Q: What does DFT-LDA give for wurtzite ZnO with Y on 12.5% of the cation sites and compensating vacancies on 6.25% of the cation sites (stress-free, one quasi-random Zn39Y6O48 cell, single domain) (remark: not checked against measurements)?
A: The C11 is 168 GPa, the C12 is 105 GPa, the C13 is 93 GPa, the C33 is 193 GPa and the C44 is 32 GPa.

Task: estimate the DFT-LDA result for Sc/W co-substituted Pca2₁ ZrO2 (Sc on 12.5% of cation sites, W on 6.25% of cation sites) (zero external stress, one Zr26Sc4W2O64 SQS supercell, one domain, index 1 for the long axis and 3 for the polar axis, pointing along P relative to fluorite) (remark: not checked against measurements).
Answer: C11 363 GPa, C22 370 GPa, C33 361 GPa, C23 123 GPa, C13 111 GPa and C12 143 GPa